Simulation summary

## monoclinic gallium(III) oxide, zirconium-vacancy pair (Zr_Ga–Vac_O), on the Ga site with 6 O neighbours at a mean 2.00 Å and the O site with 3 Ga neighbours at a mean 1.87 Å, net spin 1 μB at charge +2 and 0 μB at charge +1, in a metastable form at charge +2
DD-r2SCAN results
remark: one charge is never the lowest (negative U); the pair isn't bound at some charges; such barriers missed their lab check, and real ones can be far lower
classical barrier to electron trapping by the defect in charge state +2, from configuration-coordinate curves: 0.51 eV
non-radiative electron-capture barrier by Marcus theory, starting from charge state +2: 0.51 eV

## alpha-aluminum oxide (R-3c, #167), beryllium replacing aluminum, net spin 3 μB at charge +2 and 2 μB at charge +1
r²SCAN results
remark: the spin is unsure; one charge would lose its carrier to a band; such barriers missed their lab check, and real ones can be far lower
classical hole capture barrier at charge +1 from the configuration coordinate diagram: 0.29 eV

## IGZO (InGaZnO4) (P2/m, #10), tin-vacancy pair (Sn_Ga–Vac_Ga), with its cations ordered, net spin 2 μB at charge 0 and 1 μB at charge -1
HISS results
remark: one charge is never the lowest (negative U); the spin is unsure; such barriers missed their lab check, and real ones can be far lower
classical barrier to electron trapping by the defect in charge state 0, from configuration-coordinate curves: 0.17 eV
non-radiative electron-capture barrier by Marcus theory, starting from charge state 0: 0.23 eV
activation barrier for capture of a hole at charge -1, Marcus model: 0.02 eV

## wurtzite GaN (P63mc), Ca on Ga's site next to a vacancy of Ga, net spin 1 μB at charge -1 and 2 μB at charge -2, in a metastable form at charge -2
HISS results
remark: one charge is never the lowest (negative U); the pair isn't bound at some charges; such barriers missed their lab check, and real ones can be far lower
classical barrier to electron trapping by the defect in charge state -1, from configuration-coordinate curves: 0.09 eV
non-radiative electron-capture barrier by Marcus theory, starting from charge state -1: 0.08 eV
activation barrier for capture of a hole at charge -2, Marcus model: 1.36 eV

## anatase (titania), nitrogen replacing oxygen, net spin 1 μB at charge +4 and 2 μB at charge +3, in a metastable form at charge +4
HISS results
remark: it has rearranged away from the named sites; one charge is never the lowest (negative U); the carrier changes its orbital on the way; one vibration describes it poorly; from an extrapolated curve; such barriers missed their lab check, and real ones can be far lower
classical barrier to electron trapping by the defect in charge state +4, from configuration-coordinate curves: 0.95 eV
non-radiative electron-capture barrier by Marcus theory, starting from charge state +4: 0.27 eV

## bixbyite indium(III) oxide (Ia-3, #206), iridium replacing indium, on the In site with 6 O neighbours at a mean 2.18 Å, net spin 1 μB at charge +1 and 0 μB at charge 0
HSE results
remark: the carrier changes its orbital on the way; the host also self-traps holes; from an extrapolated curve; such barriers missed their lab check, and real ones can be far lower
classical hole capture barrier at charge 0 from the configuration coordinate diagram: 0.69 eV

## silicon (Si), boron-gallium pair (B_Si–Ga_Si), net spin 1 μB at charge -1 and 0 μB at charge -2
HSE results
remark: the pair isn't bound at some charges; the carrier changes its orbital on the way; from an extrapolated curve; such barriers missed their lab check, and real ones can be far lower
classical barrier to electron trapping by the defect in charge state -1, from configuration-coordinate curves: 0.21 eV
non-radiative electron-capture barrier by Marcus theory, starting from charge state -1: 0.44 eV
activation barrier for capture of a hole at charge -2, Marcus model: 0.09 eV

## zinc(II) oxide (ZnO), antimony replacing zinc, net spin 0 μB at charge +3 and 1 μB at charge +2, in a metastable form at charge +2
HISS results
remark: one charge is never the lowest (negative U); such barriers missed their lab check, and real ones can be far lower
classical hole capture barrier at charge +2 from the configuration coordinate diagram: 0.28 eV

## monoclinic ZrO2 (P21/c), Ga on Zr's site, net spin 2 μB at charge +1 and 1 μB at charge 0, in a metastable form at charge 0
HSE results
remark: the same atoms are lower as another defect; the carrier changes its orbital on the way; the host also self-traps holes; from an extrapolated curve; such barriers missed their lab check, and real ones can be far lower
classical hole capture barrier at charge 0 from the configuration coordinate diagram: 0.10 eV
activation barrier for capture of a hole at charge 0, Marcus model: 0.09 eV

## 4H-silicon carbide, phosphorus-phosphorus pair (P_C–P_Si), on the hexagonal site of C and the quasi-cubic site of Si, net spin 0 μB at charge +2 and 1 μB at charge +1
HSE results
remark: one charge is never the lowest (negative U); the pair isn't bound at some charges; such barriers missed their lab check, and real ones can be far lower
classical hole capture barrier at charge +1 from the configuration coordinate diagram: 0.98 eV

## monoclinic HfO2 (P21/c), In on Hf's site next to interstitial H, net spin 1 μB at charge +1 and 0 μB at charge 0
DD-r2SCAN results
remark: such barriers missed their lab check, and real ones can be far lower
classical barrier to electron trapping by the defect in charge state +1, from configuration-coordinate curves: 2.39 eV

## beta-silicon nitride, carbon-vacancy pair (C_Si–Vac_N), on the N site with 3 Si neighbours at a mean 1.73 Å, net spin 0 μB at charge +3 and 1 μB at charge +2
DD-r2SCAN results
remark: one charge is never the lowest (negative U); the carrier changes its orbital on the way; from an extrapolated curve; such barriers missed their lab check, and real ones can be far lower
classical barrier to electron trapping by the defect in charge state +3, from configuration-coordinate curves: 1.14 eV

## cassiterite (stannic oxide), rhodium replacing tin, net spin 2 μB at charge +1 and 1 μB at charge 0
r²SCAN results
remark: such barriers missed their lab check, and real ones can be far lower
classical barrier to electron trapping by the defect in charge state +1, from configuration-coordinate curves: 0.21 eV
non-radiative electron-capture barrier by Marcus theory, starting from charge state +1: 0.23 eV
classical hole capture barrier at charge 0 from the configuration coordinate diagram: 0.00 eV
activation barrier for capture of a hole at charge 0, Marcus model: 0.00 eV

## HZO (HfZrO4) (Pc, #7), carbon-hydrogen pair (C_O–H_i), on the O site with 1 Hf + 2 Zr neighbours at a mean 2.11 Å, net spin 0 μB at charge +3 and 1 μB at charge +2, in a metastable form at charge +2
r²SCAN results
remark: it has rearranged away from the named sites; one charge is never the lowest (negative U); the host also self-traps holes; such barriers missed their lab check, and real ones can be far lower
classical hole capture barrier at charge +2 from the configuration coordinate diagram: 0.01 eV

## aluminum nitride (AlN), chromium replacing aluminum, net spin 3 μB at charge 0 and 4 μB at charge -1
r²SCAN results
remark: such barriers missed their lab check, and real ones can be far lower
classical barrier to electron trapping by the defect in charge state 0, from configuration-coordinate curves: 0.29 eV
non-radiative electron-capture barrier by Marcus theory, starting from charge state 0: 0.26 eV
activation barrier for capture of a hole at charge -1, Marcus model: 2.20 eV

## cubic yttria (Ia-3, #206), oxygen interstitial, net spin 0 μB at charge +2 and 1 μB at charge +1
r²SCAN results
remark: the carrier changes its orbital on the way; one vibration describes it poorly; one charge would lose its carrier to a band; the host also self-traps holes; such barriers missed their lab check, and real ones can be far lower
classical hole capture barrier at charge +1 from the configuration coordinate diagram: 1.60 eV